compound & symmetry & case & theory & remark & result \\
\hline
tetragonal BaAl2ZrO6 & P4/mmm, tetragonal & - & SevenNet-0 (machine-learned potential) & - & lowest zone-centre optic mode frequency (negative when imaginary) -244.2 1/cm \\
trigonal MgCuSe2 & P3m1, trigonal & [11-20]–[0001] shear strain: +1.5% & GGA-PBE & - & average distance from each atom to its closest neighbor 2.461 angstrom; shortest Se–neighbor distance in the first coordination shell 2.435 angstrom; maximum first-shell Se–neighbour separation r_max 2.623 angstrom \\
trigonal ZnCdNF & P3m1, trigonal & under an applied pressure of 5 GPa & GGA-PBEsol & - & cell length a 3.844 angstrom; c-axis lattice parameter 4.350 angstrom; crystallographic density Dx 6.289 g cm⁻³; average distance from each atom to its closest neighbor 2.174 angstrom; mean first-shell distance at the Zn site 2.174 angstrom \\
orthorhombic La2TiO5 & - & ε_[100] = +1.6%, uniaxial & r²SCAN & - & strain energy 1.343 meV atom⁻¹; σ_uniaxial (tensile > 0) 1.899 GPa \\
AsSb3Se3Te3 & Cm & - & PET-MAD-S 1.6 (machine-learned potential) & doubtful: it includes the strain energy of another functional's geometry & enthalpy of formation -0.08 eV per atom \\
SnZn4O5 & Imm2 & - & GGA-PBE & - & V/N 13.5 Å^3/atom \\
orthorhombic Ba2Fe4P3Br3 & Amm2, orthorhombic & - & PET-OMat-S (machine-learned potential) & - & isotropic shear modulus μ (Hill approximation) 11.29 GPa; E_Hill 30.30 GPa; Voigt-Reuss-Hill Poisson ratio ν_VRH 0.342; longitudinal sound velocity vl (polycrystalline) 3.119 km s⁻¹; transverse elastic wave velocity in the polycrystal 1.529 km s⁻¹; Debye temperature ΘD from the average sound velocity 177.8 K \\
δ-HfN & - & ε_biax = +1.5% in the (001) plane, all other strains zero & LDA & - & density of states within about 0.2 eV of the Fermi energy 0.303 states/eV per atom; average vF 10.86 10⁵ m/s; strain energy 11.79 meV atom⁻¹; mean in-plane normal stress in the tension-positive convention 11.04 GPa \\